DFT results

a free-standing HfO2 slab (parent phase: tetragonal P42/nmc, orientation: (101), cation layers: 6) (indexed on a 3.6 × 3.6 × 5.2 Å cell, bare, doped with 1 Y for Hf and 1 interstitial H per 45 Å² cell, dopants in the second cation layer) was studied in PBEsol on r²SCAN+rVV10 geometries (remark: the same calculation in r2SCAN+rVV10 missed its lab check; the doped film is only metastable; the doped film is only metastable with the dopants in the middle), where its segregation energy from the film's middle (negative if favorable) equals -0.646 eV per Y.